Computed values

| formula | system | theory | remark | highest harmonic wavenumber of H [cm-1] | Bader charge of H [e] |
|---|---|---|---|---|---|
| oxygen vacancy occupied by one hydrogen atom in amorphous InGaZnO<sub>4</sub> (quench rate 270 K/ps) | Ga-bound H in charge state -1, bond length 1.57 Å, min. H···O separation 2.66 Å | r²SCAN | a learned potential made the glass; this method's wavenumbers just missed their lab check | 1871 | -0.42 |